Hhfac adsorbed on Al/Cu-terminated θ-CuAl2(101), Hhfac: hexafluoroacetylacetone (enol)
functional: rev-vdW-DF2
shortest bond from adsorbate O to surface Al: 1.77 Å
shortest bond from adsorbate C to surface Cu: 2.04 Å
longest O-C bond length within the adsorbate: 1.51 Å
longest C-C bond length within the adsorbate: 1.52 Å
longest C-F bond length within the adsorbate: 1.38 Å